With optB86b-vdW on r²SCAN geometries, we obtain for Hf diffusion via vacancies in Ti2AlN [P6_3/mmc] (substitutional on the Al site, paired with V_Al) (remark: the same calculation in r2SCAN missed its lab check; an upper bound; diffusion in real samples may be far faster) an E_a for diffusion, equilibrium c_v, vs. bulk Al of 3.88 eV. With r2SCAN meta-GGA, we obtain for Bi diffusion via vacancies in RuAl [Pm-3m] (at a Ru lattice site with a paired Ru vacancy, rich limits bounded by the pure elements or by spontaneously forming vacancies, no competing compounds included) (remark: this method missed its lab check; may not be converged with the cell's size; an upper bound; diffusion in real samples may be far faster) an activation energy for diffusion including vacancy formation in the ruthenium-rich limit of 3.92 eV and an activation energy for diffusion including vacancy formation in the aluminum-rich limit of 2.49 eV. Calculations on Pd migration by the vacancy mechanism in HfC [Fm-3m] (on C's site, paired with a vacancy of C, rich limits set by the pure elements or spontaneous vacancies, ignoring other compounds) with PBEsol on r²SCAN geometries (remark: the same calculation in r2SCAN missed its lab check; diffusion in real samples may be far faster) yield an activation energy for diffusion including vacancy formation in the hafnium-rich limit of 3.30 eV and an activation energy for diffusion including vacancy formation in the carbon-rich limit of 4.52 eV. Calculations on In diffusion via vacancies in W2C [P-31m] (at a W lattice site with a paired W vacancy, rich limits bounded by the pure elements or by spontaneously forming vacancies, no competing compounds included) with r2SCAN meta-GGA (remark: this method missed its lab check; diffusion in real samples may be far faster) yield an activation energy for diffusion including vacancy formation in the tungsten-rich limit of 4.15 eV and an activation energy for diffusion including vacancy formation in the carbon-rich limit of 4.11 eV. Calculations on Ge diffusion via vacancies in RhAl [Pm-3m] (at an Al lattice site with a paired Al vacancy, rich limits bounded by the pure elements or by spontaneously forming vacancies, no competing compounds included) with optB86b-vdW on r²SCAN geometries (remark: the same calculation in r2SCAN missed its lab check; an upper bound; diffusion in real samples may be far faster) yield an activation energy for diffusion including vacancy formation in the rhodium-rich limit of 1.71 eV and an activation energy for diffusion including vacancy formation in the aluminum-rich limit of 3.44 eV. With PBEsol on r²SCAN geometries, we obtain for Bi diffusion via vacancies in ZrC [Fm-3m] (at a C lattice site with a paired C vacancy, rich limits bounded by the pure elements or by spontaneously forming vacancies, no competing compounds included) (remark: the same calculation in r2SCAN missed its lab check; diffusion in real samples may be far faster) an activation energy for diffusion including vacancy formation in the zirconium-rich limit of 3.34 eV and an activation energy for diffusion including vacancy formation in the carbon-rich limit of 4.30 eV. Calculations on Cu migration by the vacancy mechanism in Au [Fm-3m] (on Au's site, paired with a vacancy of Au) with r2SCAN meta-GGA (remark: this method missed its lab check on differences between solutes) yield an E_a for diffusion, equilibrium c_v of 0.93 eV and an activation energy for diffusion with a frozen-in vacancy concentration of 0.50 eV. Calculations on Ti diffusion via vacancies in Mo2C [Pbcn] (on the Mo site, paired with a V_Mo, axes a < c < b, rich limits from the pure elements or spontaneous vacancy formation, competing phases ignored) with PBEsol on r²SCAN geometries (remark: the same calculation in r2SCAN missed its lab check; diffusion in real samples may be far faster) yield an activation energy for diffusion including vacancy formation in the molybdenum-rich limit of 5.70 eV and an activation energy for diffusion including vacancy formation in the carbon-rich limit of 5.40 eV. With PBEsol on r²SCAN geometries, we obtain for Au migration by the vacancy mechanism in Ti2CN [I41/amd] (an ordered alloy, on Ti's site, paired with a vacancy of Ti) (remark: the same calculation in r2SCAN missed its lab check; diffusion in real samples may be far faster) an E_a for diffusion, equilibrium c_v, vs. bulk Ti of 8.32 eV. Calculations on Re diffusion via vacancies in PtAl2 [Fm-3m] (at an Al lattice site with a paired Al vacancy, rich limits bounded by the pure elements or by spontaneously forming vacancies, no competing compounds included) with PBEsol on r²SCAN geometries (remark: the same calculation in r2SCAN missed its lab check; a structure wasn't relaxed in its final electronic state; diffusion in real samples may be far faster) yield an activation energy for diffusion including vacancy formation in the platinum-rich limit of 2.87 eV and an activation energy for diffusion including vacancy formation in the aluminum-rich limit of 4.17 eV. With PBEsol on r²SCAN geometries, we obtain for Si diffusion via vacancies in Hf [P6_3/mmc] (substitutional on the Hf site, paired with V_Hf) (remark: the same calculation in r2SCAN missed its lab check on differences between solutes) an E_a for diffusion, equilibrium c_v of 3.36 eV and an activation energy for diffusion with a frozen-in vacancy concentration of 1.00 eV. With optB86b-vdW on r²SCAN geometries, we obtain for Mn diffusion via vacancies in TiAl3 [I4/mmm] (solute Mn substituted for Al plus an Al vacancy as the starting pair, whose minimum-energy configuration has Mn on the Ti site, rich conditions bounded by the pure elements or by vacancies forming spontaneously, ignoring competing phases) (remark: the same calculation in r2SCAN missed its lab check; a lower, disordered structure isn't counted; an upper bound; diffusion in real samples may be far faster) an activation energy for diffusion including vacancy formation in the titanium-rich limit of 2.59 eV and an activation energy for diffusion including vacancy formation in the aluminum-rich limit of 3.12 eV. With PBEsol on r²SCAN geometries, we obtain for Hf diffusion via vacancies in Os [P6_3/mmc] (substitutional on the Os site, paired with V_Os) (remark: the same calculation in r2SCAN missed its lab check on differences between solutes) an E_a for diffusion, equilibrium c_v of 6.28 eV and an activation energy for diffusion with a frozen-in vacancy concentration of 2.80 eV. With RPBE on r²SCAN geometries, we obtain for vanadium diffusion via vacancies in RhSi [Pnma] (substitutional on the Rh site, paired with a Rh vacancy, b < a < c setting, chemical potentials limited by the elemental phases or spontaneous vacancy formation, competing compounds neglected) (remark: the same calculation in r2SCAN missed its lab check; an upper bound; diffusion in real samples may be far faster) an activation energy for diffusion including vacancy formation in the rhodium-rich limit of 5.19 eV and an activation energy for diffusion including vacancy formation in the silicon-rich limit of 3.61 eV. Calculations on Ti diffusion via vacancies in Ni2Si [Pnma] (substitutional on the Ni site, paired with a Ni vacancy, b < a < c setting, chemical potentials limited by the elemental phases or spontaneous vacancy formation, competing compounds neglected) with RPBE on r²SCAN geometries (remark: the same calculation in r2SCAN missed its lab check; diffusion in real samples may be far faster) yield an activation energy for diffusion including vacancy formation in the nickel-rich limit of 2.42 eV and an activation energy for diffusion including vacancy formation in the silicon-rich limit of 1.65 eV. With r2SCAN meta-GGA, we obtain for Mn diffusion via vacancies in Ni3Si [Pm-3m] (at a Ni lattice site with a paired Ni vacancy, rich limits bounded by the pure elements or by spontaneously forming vacancies, no competing compounds included) (remark: this method missed its lab check; an upper bound; diffusion in real samples may be far faster) an activation energy for diffusion including vacancy formation in the nickel-rich limit of 2.66 eV and an activation energy for diffusion including vacancy formation in the silicon-rich limit of 2.08 eV.